Calculated properties

formula & symmetry & case & method & remark & isotropic hyperfine parameter a for ¹⁷O [MHz] & ¹⁷O dipolar hyperfine coupling T (A∥ = a$_{iso}$ + 2T) [MHz] & electric quadrupole interaction constant eQV_zz/h of O-17 [MHz] & electric field gradient asymmetry parameter & net unpaired spin inside the atomic Voronoi polyhedron [electrons] & s-orbital spin population in the atom's PAW sphere [electrons] \\
\hline
HfO2 & Pca21 & Ti on Hf's site next to Y on Hf's site, charge 0, spin 1/2, about C1 symmetry, nucleus: O with 2 Hf at 2.13 to 2.25 Å, 1 Ti at 2.15 Å and 1 O at 2.25 Å, with the most spin & HSE06 & a lower, rearranged state exists; the electron may be partly the host's own & -61.9 & -94.6 & -9.18 & 0.05 & 0.602 & 0.012 \\